Compound & Space group & Theory & Magnetization M [Bohr magnetons per atom] \\
\hline
cobalt iron sulfide (CoFeS$_{2}$) & I$\bar{4}$2d & r2SCAN & 0.0 \\
Co3MnS4 & Pm & r2SCAN & 0.2 \\
inverse spinel cobalt gallate & Imma & r²SCAN+U+rVV10 & 0.0 \\
cesium copper nickel fluoride (CsCuNiF$_{6}$) & Imma & r²SCAN+U & 0.0 \\